Task: estimate the optB88-vdW result for ordered HfSe1.75Te0.25 in Cm.
Answer: average volume per atom 26.6 Å³/atom

Q: What does PBE+D3(BJ) give for MgB2I8 in P-3m1?
A: The lattice parameter a is 7.555 Å, the c-axis length is 8.685 Å, the ρ is 4.104 g/cc and the average nearest-neighbour interatomic distance is 2.307 Å.

Task: estimate the rev-vdW-DF2 result for BN in P-6m2 (-1.5% biaxial strain in the (0001) plane).
Answer: average electron effective mass 0.81 m0

Q: What does DFT-LDA give for CSi5 in P3m1?
A: The average volume per atom is 16.1 Å³/atom.

Task: estimate the GGA-PBEsol result for ordered CoGe0.25Si0.75 in Pm.
Answer: net magnetic moment μ 0.07 Bohr magnetons per atom

Q: What does GGA-PBEsol give for In2Li4SbAs in P4/mmm?
A: The E_f is -0.35 eV per atom.

Task: estimate the HSE result for γ-CuI in F-43m (at 4 GPa).
Answer: calculated minimum direct band gap 2.862 eV
When CuI (γ, zincblende, F-43m) at ambient pressure is measured, the band gap is 3.12 eV (0 K, direct).

Q: What does GGA-PBEsol give for Al6GaP7 in R3m?
A: The average volume per atom is 20.4 Å³/atom.

Task: estimate the MACE-MPA-0 (machine-learned potential) result for ZnHg2S3 in P3m1.
Answer: lowest optical phonon frequency at Γ (imaginary shown as negative) 24.64 1/cm

Task: estimate the r2SCAN+D3(BJ) result for ordered PtTe0.5Se1.5 in P2/m (+2% (001) biaxial strain, out-of-plane dimension fixed) (remark: doubtful).
Answer: average DOS within approximately ±0.4 eV of the Fermi level 0.237 states/eV per atom

Task: estimate the GGA-PBE result for Cd2Zn2SeTe3 in R3m.
Answer: directional harmonic mean hole mass ⟨1/mh*⟩⁻¹ 0.173 m0, isotropic shear modulus μ (Hill approximation) 17.55 GPa, Hill-averaged Young's modulus 46.10 GPa, C11 67.75 GPa and C12 28.48 GPa

Q: What does GGA-PBEsol give for SnMg2SiN4 in I-4 (ε_biax = +2% in the (001) plane)?
A: The average electron effective mass is 0.25 m0.